1. GeS2 (space group P42/nmc), sheet, 4 layers: PBEsol+D3 mean electron effective mass 0.22 electron masses
2. YScInN<sub>3</sub> (space group P3m1): DFT (PBEsol) mean electron effective mass 0.47 electron masses
3. Zn<sub>4</sub>CdSSe<sub>2</sub>Te<sub>2</sub> (space group Cm): DFT (PBE) mean electron effective mass 0.08 electron masses
4. Sn3Si5 (space group P1): SCAN mean electron effective mass 0.24 electron masses
5. HfSn2S5Se (space group Cm): DFT-LDA (remark: doubtful: the gap is so narrow that the bands may be inverted) mean electron effective mass 0.85 electron masses
6. Ga4TaNb3O16 (space group I-42m): DFT (r2SCAN) mean electron effective mass 0.58 electron masses
7. ScAlIn2O6 (space group R3): mBJ mean electron effective mass 0.41 electron masses
8. Sc<sub>2</sub>Ga<sub>2</sub>SiO<sub>8</sub> (space group C2/m): DFT (PBEsol) mean electron effective mass 0.57 electron masses
9. InGa<sub>2</sub>Al<sub>3</sub>P<sub>6</sub> (space group Cm): revPBE (remark: doubtful) mean electron effective mass 0.35 electron masses
10. ScSn<sub>2</sub>SbSe<sub>5</sub> (space group P3m1): rVV10 mean electron effective mass 0.47 electron masses
11. Cs<sub>3</sub>KAg<sub>4</sub>O<sub>4</sub> (space group Imm2): AM05 mean electron effective mass 0.45 electron masses
12. Ga<sub>2</sub>Al<sub>2</sub>SiO<sub>8</sub> (space group C2/m): DFT-LDA mean electron effective mass 0.38 electron masses
13. Cd<sub>2</sub>In<sub>3</sub>AlO<sub>8</sub> (space group R-3m): optB88-vdW mean electron effective mass 0.19 electron masses
14. Y2Sc4InGaN8 (space group Fmm2): DFT (PBEsol) mean electron effective mass 0.26 electron masses
15. 4H-PbI2 (space group P63mc), sheet, 3 layers: PBEsol+D3(BJ) mean electron effective mass 0.25 electron masses
16. Zr2TiSi3O12 (space group P2): DFT (r2SCAN) mean electron effective mass 2.40 electron masses
17. PdPt<sub>3</sub>Se<sub>4</sub>S<sub>4</sub> (space group P-1): DFT (PBEsol) mean electron effective mass 0.50 electron masses
18. Sr2HfSnO6 (space group I4/m): DFT (PBEsol) mean electron effective mass 0.38 electron masses
19. Y<sub>2</sub>Sc<sub>2</sub>In<sub>2</sub>GaN<sub>7</sub> (space group Imm2): DFT (PBEsol) mean electron effective mass 0.38 electron masses
20. SnPtS<sub>4</sub> (space group C2/m): DFT-LDA mean electron effective mass 0.39 electron masses
21. SnGeSSe (space group Pm), sheet, 4L: rVV10 (remark: doubtful) mean electron effective mass 0.29 electron masses
22. YAgSe<sub>2</sub> (space group P3m1): DFT-LDA (remark: doubtful) mean electron effective mass 0.72 electron masses
23. InGaSe<sub>2</sub>, sheet: DFT (PBE) mean electron effective mass 0.17 electron masses
24. Na<sub>2</sub>BiSbO<sub>4</sub> (space group C2): DFT-LDA mean electron effective mass 0.44 electron masses